Q: What does r2SCAN+rVV10 give for hexagonal WSe2(0001) covered by tetragonal LaOCl(001)?
A: The work of interfacial separation is 0.250 J/m^2, the shortest interatomic distance across the interface is 3.48 angstrom and the dipole potential step across the interface is -0.0208 eV.

Task: estimate the r2SCAN+rVV10 result for F-43m BeS(100) on I4/mcm BaTe2(112), fit 3.
Answer: work of interfacial separation 0.899 J/m^2, shortest interatomic distance across the interface 2.39 angstrom and dipole potential step across the interface 0.950 eV

Q: What does r2SCAN+rVV10 give for chalcopyrite AgGaTe2(101) covered by trigonal CaO2H2(0001)?
A: The work of interfacial separation is 0.186 J/m^2, the shortest interatomic distance across the interface is 2.73 angstrom and the dipole potential step across the interface is -0.308 eV.

Task: estimate the r2SCAN+rVV10 result for cubic TiN(100) covered by cubic CoAl(110), lattice match 2.
Answer: work of interfacial separation 1.76 J/m^2, shortest interatomic distance across the interface 2.06 angstrom and contact potential difference Φ(film) − Φ(substrate) 2.16 eV

Task: estimate the r2SCAN+rVV10 result for corundum-type Cr2O3(01-12) covered by orthorhombic Nb3B4(001) (remark: this method failed a lab check: work of separation).
Answer: work of interfacial separation 2.92 J/m^2

Task: estimate the r2SCAN+rVV10 result for I-42d AgAlS2(101) on I-42d AgGaS2(101).
Answer: work of interfacial separation 1.34 J/m^2, shortest interatomic distance across the interface 2.25 angstrom and dipole potential step across the interface 0.456 eV

Q: What does r2SCAN+rVV10 give for cubic GaAs(110) covered by rhombohedral RbDyO2(10-11)?
A: The work of interfacial separation is 0.846 J/m^2, the shortest interatomic distance across the interface is 1.86 angstrom and the dipole potential step across the interface is -3.10 eV.

Task: estimate the r2SCAN+rVV10 result for rhombohedral ZnPdF6(0001) covered by hexagonal C(0001) (remark: this method failed a lab check: work of separation).
Answer: work of interfacial separation 0.632 J/m^2

Task: estimate the r2SCAN+rVV10 result for P63/mmc Re(10-10) on I4/mcm FeSn2(110).
Answer: work of interfacial separation 3.57 J/m^2, shortest interatomic distance across the interface 2.60 angstrom and contact potential difference Φ(film) − Φ(substrate) 0.345 eV

Q: What does r2SCAN+rVV10 give for rutile-type RuO2(110) covered by face-centered cubic Pt(100)?
A: The work of interfacial separation is 2.08 J/m^2, the shortest interatomic distance across the interface is 1.92 angstrom and the contact potential difference Φ(film) − Φ(substrate) is 0.338 eV.

Task: estimate the r2SCAN+rVV10 result for P-4m2 Ga2AsP(100) [zincblende (110)] on P42/mnm SnO2(110).
Answer: work of interfacial separation 1.50 J/m^2, shortest interatomic distance across the interface 1.67 angstrom and dipole potential step across the interface -1.01 eV

Task: estimate the r2SCAN+rVV10 result for Fm-3m Pt(100) on Pnma HfSi(001).
Answer: work of interfacial separation 5.29 J/m^2, shortest interatomic distance across the interface 2.28 angstrom and contact potential difference Φ(film) − Φ(substrate) 1.98 eV